the reaction ScI3(g) + 5/2 SiH3Cl(g) → ScSi(s) + 3/2 SiI2(g) + 5/2 H2(g) + 5/2 HCl(g) by ωB97M(2) with measured sublimation enthalpies and rev-vdW-DF2's formation energy of the solid (remark: the same calculation in ωB97M-V missed its lab check) → reaction enthalpy at 298 K 4.09 eV
net reaction W(CO)6(gas) + 18 HCHO(gas) → W(solid) + 6 C2H6(gas) + 12 CO2(gas) by CCSD(T) with measured sublimation enthalpies → reaction enthalpy at 298 K -23.57 eV